| compound | system | functional | remark | log10 of the equilibrium site occupancy (fraction of sites) by the intact molecule at 250 °C, neglecting reactions |
|---|---|---|---|---|
| (101)-oriented α-cristobalite SiO2 with single ≡Si–OH groups at a surface concentration of 4.9 nm⁻² | bis(ethylcyclopentadienyl)ruthenium adsorbed on a full inhibitor layer of (dimethylamino)trimethylsilane (bound by SiMe3(NMe2) + H* → SiC3H9* + C2H7N; 2.5 per nm²), cell footprint 1.63 nm², gas pressure set to 10 Pa | transition-state theory on rev-vdW-DF2//r²SCAN+rVV10 | not checked against measurements; with estimated vibrations | -9.9 |